DFT results

Task: estimate the HSE06 result for a hafnium-for-tantalum substitution in TaNbW6 (space group P4/mmm) (substitution level 1/4).
Answer: density of states within about 0.4 eV of the Fermi level 0.354 states/eV per atom

Q: What does vdW-DF2 give for a neutral zirconium-on-scandium antisite defect in Sc2Hf2Zr (space group R-3m) (supercell of 35 atoms)?
A: The density of states within about 0.4 eV of the Fermi level is 1.530 states/eV per atom.

Task: estimate the LDA (VWN) result for the neutral palladium vacancy in Sc2PdAg (space group Fm-3m) (supercell of 32 atoms).
Answer: density of states within about 0.4 eV of the Fermi level 0.931 states/eV per atom

Q: What does HISS give for a nitrogen-for-oxygen substitution in ZrTi2PdO (space group I4/mcm) (substitution level 1/6)?
A: The density of states within about 0.4 eV of the Fermi level is 0.549 states/eV per atom.

Q: What does PBEsol give for Y3Pd2Al7 (space group R-3m)?
A: The density of states within about 0.4 eV of the Fermi level is 0.491 states/eV per atom, the shear modulus (Hill average) is 64.04 GPa, the Young's modulus (Hill average) is 158.1 GPa, the elastic constant C11 is 177.4 GPa, the elastic constant C12 is 51.21 GPa and the elastic constant C13 is 59.64 GPa.

Task: estimate the PBEsol result for a niobium-for-lead substitution in PbO2 (space group Pnma) (substitution level 1/8).
Answer: density of states within about 0.4 eV of the Fermi level 0.100 states/eV per atom

Task: estimate the HSE06 result for ZrAuInSn (space group Pmmm).
Answer: density of states within about 0.4 eV of the Fermi level 0.340 states/eV per atom

Q: What does HSEsol give for Nb substituting for Sb (site 1 of 2) in Sc4Sb3Se (space group Cmmm) (1 in 12)?
A: The density of states within about 0.4 eV of the Fermi level is 0.278 states/eV per atom.

Q: What does LDA give for IrCuO3 (space group C2/m)?
A: The density of states within about 0.4 eV of the Fermi level is 0.632 states/eV per atom.

Q: What does PBEsol give for Zr5N5O2 (space group C2/m)?
A: The density of states within about 0.4 eV of the Fermi level is 0.130 states/eV per atom.

Task: estimate the r2SCAN result for a neutral Au vacancy (4-fold site) in Au4AlP10 (space group R3m) (30-atom cell).
Answer: density of states within about 0.4 eV of the Fermi level 0.246 states/eV per atom

Q: What does AM05 give for Sc3Sb2Te (space group P63/mmc)?
A: The density of states within about 0.4 eV of the Fermi level is 0.413 states/eV per atom.

Q: What does HSE06 give for HfTiAuCu (space group P4mm)?
A: The density of states within about 0.4 eV of the Fermi level is 0.421 states/eV per atom.

Q: What does vdW-DF-cx give for Pd substituting for Au (site 2 of 3) in La2Au4Ga3Al (space group C222) (1 in 12)?
A: The density of states within about 0.4 eV of the Fermi level is 0.526 states/eV per atom.

Q: What does r2SCAN give for Pt7In3 (space group P-1)?
A: The density of states within about 0.4 eV of the Fermi level is 0.502 states/eV per atom.

Task: estimate the r²SCAN-L result for Ru4Al5Ge (space group Cmmm).
Answer: density of states within about 0.4 eV of the Fermi level 0.214 states/eV per atom

Task: estimate the rVV10 result for an iodine-for-tellurium substitution (site 2 of 3) in Pt4S2Se3Te3 (space group Pm) (dopant: I, 16.7%).
Answer: density of states within about 0.4 eV of the Fermi level 0.366 states/eV per atom

Task: estimate the HSE06 result for a lead-for-germanium substitution in LaPd2GeSb (space group Cmme) (substitution level 1/6).
Answer: density of states within about 0.4 eV of the Fermi level 0.347 states/eV per atom

Q: What does PBEsol give for a cadmium-for-copper substitution in PtCuZn3 (space group C2/c) (substitution level 1/6)?
A: The density of states within about 0.4 eV of the Fermi level is 0.287 states/eV per atom.

Task: estimate the PBEsol result for Au4Pd3 (space group Immm).
Answer: density of states within about 0.4 eV of the Fermi level 0.699 states/eV per atom, shear modulus (Hill average) 49.29 GPa, Young's modulus (Hill average) 136.0 GPa, highest zone-centre vibration of the computed cell 187.7 cm⁻¹, Poisson's ratio (Hill average) 0.380 and longitudinal speed of sound in a polycrystal 3.921 km/s

Q: What does r2SCAN give for HfTi2Co2Li3 (space group Ama2)?
A: The density of states within about 0.4 eV of the Fermi level is 0.698 states/eV per atom and the energy of mixing from Hf3Co2Li3 and Ti3Co2Li3 in the P-62m structure is 13.91 meV/atom.

Task: estimate the HSE12s result for a neutral arsenic self-interstitial in Y8As4PSe3 (space group R-3m) (supercell of 32 atoms).
Answer: density of states within about 0.4 eV of the Fermi level 0.230 states/eV per atom

Q: What does HSE12s give for Ca2Rh4AlSi3 (space group C222)?
A: The density of states within about 0.4 eV of the Fermi level is 0.344 states/eV per atom.

Task: estimate the PBEsol result for a nickel-for-cobalt substitution in Fe2CoPt3 (space group P4/mmm) (dopant: Ni, 12.5%).
Answer: density of states within about 0.4 eV of the Fermi level 0.929 states/eV per atom, spin polarisation near the Fermi level -41.61 %, net spin moment of the cell 69.38 μB and largest spin moment on one atom 2.941 μB